Simulation summary

DFT (r2SCAN) predicts that an O atom (bonded to 3 Ga; 2.81 Å from the defect) at interstitial H (charge -1; as H on metal; nearest metals Ga at 1.5 Å, Ga at 3.6 Å, Ga at 3.6 Å and Zn at 3.9 Å) in amorphous InGaZnO$_4$ with a low mass density of 4.75 g cm⁻³ (remark: not checked against measurements; a learned potential made the glass; usually not the lowest form at this charge; without the cell's charged background, about 0.2 eV higher per unit of positive charge; with the core hole its sign may differ) has an initial-state oxygen 1s core-electron binding energy minus its mean value in the film without defects of -0.01 eV and an O 1s binding energy shift without final-state effects, relative to the same atom in the absence of the defect of -0.34 eV.